DFT results

Compound	Method	Remark	Result
dissociation of adsorbed N2H4 into 2 adsorbed NH2 on Ru(10-15)	harmonic transition-state theory on r2SCAN+rVV10//rev-vdW-DF2	the same calculation in rev-vdW-DF2 missed its lab check on barriers	log10 k_fwd (s⁻¹) at 200 °C 9.9; log10 k_fwd (s⁻¹) at 300 °C 10.6; log10 k_fwd (s⁻¹) at 400 °C 11.0; common logarithm of the rate constant of the back reaction in s⁻¹ per site, at 300 °C and unit coverages -12.7; common logarithm of the reaction probability per molecule striking the surface from the gas at 300 °C 0.0
elementary step PF2* → PF* + F* on the Si-terminated (011) surface of IrSi (axes b < a < c)	harmonic transition-state theory on r2SCAN+rVV10//rev-vdW-DF2	the same calculation in rev-vdW-DF2 missed its lab check on barriers	log10 k_fwd (s⁻¹) at 200 °C 7.6; log10 k_fwd (s⁻¹) at 300 °C 8.5; log10 k_fwd (s⁻¹) at 400 °C 9.2; common logarithm of the rate constant of the back reaction in s⁻¹ per site, at 300 °C and unit coverages -0.3